Formula  Case  Method  Remark  Thermodynamically stable charge state for all Fermi levels in the Si₀.₇₅Ge₀.₂₅ gap [e]
Ge dangling bond (backed by three Si) with added H near the interface of SiO2 on relaxed Si0.75Ge0.25(001)  0.6 Å into the Si0.75Ge0.25 from interface 2  DFT (r2SCAN)  one site in one model; shallow levels aren't counted; a lower structure may be missing  0.00
a Si dangling bond (backed by two Ge and one O) with Sb in place of the Si near the interface of HfO2/SiO2 on Si0.75Ge0.25(001) strained to Si  0.4 Å into the Si0.75Ge0.25 from interface 4, the lower (001) face of Si0.75Ge0.25 against SiO2  HISS  one site in one model; shallow levels aren't counted  0.00